First-principles data

When F interstitial in 2:2:1 (In:Ga:Zn) amorphous In-Ga-Zn oxide (total charge -1, fluoride configuration, F bonded 2.18 Å from one In and 2.32 Å from another) is calculated with r2SCAN (remark: a learned potential made the glass), the highest local vibrational mode frequency of the defect (harmonic, frozen host) is 332 cm^-1 and the Bader charge on that F atom is -0.81 e.

When interstitial chlorine in amorphous gallium zinc oxide (Ga:Zn = 1:2) (charge -1, as a chloride ion, with Cl bonded to Zn at 2.30 Å, Zn at 2.38 Å) is calculated with r2SCAN (remark: a learned potential made the glass), the highest local vibrational mode frequency of the defect (harmonic, frozen host) is 232 cm^-1 and the Bader charge on that Cl atom is -0.66 e.

When O interstitial in 3:1:1 (In:Ga:Zn) amorphous In-Ga-Zn oxide (charge -2, as an oxide ion, with O bonded to Ga at 2.01 Å, Zn at 2.03 Å, Zn at 2.08 Å, In at 2.18 Å) is calculated with r2SCAN (remark: a learned potential made the glass), the highest local vibrational mode frequency of the defect (harmonic, frozen host) is 491 cm^-1 and the Bader charge on that O atom is -1.30 e.

When interstitial O in amorphous In-Ga-Zn oxide (In:Ga:Zn = 2:1:2) (charge -2, as an oxide ion, with O bonded to Zn at 1.85 Å, Zn at 2.02 Å, In at 2.05 Å) is calculated with r2SCAN (remark: a learned potential made the glass), the highest local vibrational mode frequency of the defect (harmonic, frozen host) is 622 cm^-1 and the Bader charge on that O atom is -1.26 e.

When interstitial O in amorphous InGaZnO4 of low density (5.24 g/cm³) (charge -2, as an oxide ion, with O bonded to Ga at 1.91 Å, Zn at 1.94 Å, Zn at 2.25 Å, In at 2.29 Å) is calculated with r2SCAN (remark: a learned potential made the glass), the highest local vibrational mode frequency of the defect (harmonic, frozen host) is 525 cm^-1 and the Bader charge on that O atom is -1.29 e.

We ran r2SCAN on interstitial F in amorphous Ga-Zn oxide (Ga:Zn = 1:1) (charge -1, as a fluoride ion, with F bonded to Zn at 2.01 Å, Zn at 2.03 Å, Zn at 2.43 Å) (remark: a learned potential made the glass) and found that its highest local vibrational mode frequency of the defect (harmonic, frozen host) is 375 cm^-1 and its Bader charge on that F atom is -0.80 e.

When interstitial Cl in amorphous In-Zn oxide (In:Zn = 2:1) (charge -1, as a chloride ion, with Cl bonded to Zn at 2.40 Å, In at 2.62 Å, In at 2.68 Å) is calculated with r2SCAN (remark: a learned potential made the glass), the highest local vibrational mode frequency of the defect (harmonic, frozen host) is 232 cm^-1 and the Bader charge on that Cl atom is -0.66 e.